First-principles data

r2SCAN+rVV10 run on H2O adsorbed on a fluorinated α-Al2O3(0001) surface bearing 5.1 terminal F/nm² and 5.1 bridging F/nm², intact molecule, surface coverage 0.73 nm^-2 (remark: a bond of the surface opens) finished: shortest bond from adsorbate O to surface Al = 1.89 Å, shortest hydrogen bond (O-H···F, from the adsorbate's H to the acceptor) = 1.64 Å, largest change in O-H bond length on adsorption = 0.024 Å
rev-vdW-DF2 run on O* on clean NiAl(110), adsorbate surface density 1.08 × 10¹⁸ m⁻² finished: shortest bond from adsorbate O to surface Al = 1.81 Å